First-principles data

ωB97M-V/SMD//B3LYP-D4 with no outer waters predicts that the GeCl3(OH)3²⁻ ion in water solution (octahedral, singlet) has an intrinsic atomic orbital charge on Ge of 1.36 e, a mean intrinsic atomic orbital charge per Cl ligand of -0.57 e, a mean intrinsic atomic orbital charge per hydroxide ligand of -0.55 e and an intrinsic atomic orbital charge on the most positive H of 0.380 e.
ωB97M-V/SMD//B3LYP-D4 with no outer waters predicts that aqueous [GeCl5(H2O)]⁻ (octahedral, singlet) has an intrinsic atomic orbital charge on Ge of 1.00 e, a mean intrinsic atomic orbital charge per Cl ligand of -0.44 e, an intrinsic atomic orbital charge on the water ligand of 0.19 e and an intrinsic atomic orbital charge on the most positive H of 0.433 e.
ωB97M-V/SMD//B3LYP-D4 with no outer waters gives the Ge(H2SiO4)(OH)4²⁻ ion in water solution (trigonal bipyramidal, singlet, ligand bound by 1 O, protonated at O ×2; ligand, in any protonation state: silicate) an intrinsic atomic orbital charge on Ge of 1.69 e, an intrinsic atomic orbital charge on the H2SiO4 ligand of -1.54 e, a mean intrinsic atomic orbital charge per hydroxide ligand of -0.54 e and an intrinsic atomic orbital charge on the most positive H of 0.407 e.
ωB97M-V/SMD//B3LYP-D4 with no outer waters gives the aqueous [GeCl2(OH)2(H2O)] complex (trigonal bipyramidal, singlet) an intrinsic atomic orbital charge on Ge of 1.44 e, a mean intrinsic atomic orbital charge per Cl ligand of -0.39 e, an intrinsic atomic orbital charge on the water ligand of 0.21 e, a mean intrinsic atomic orbital charge per hydroxide ligand of -0.44 e and an intrinsic atomic orbital charge on the most positive H of 0.445 e.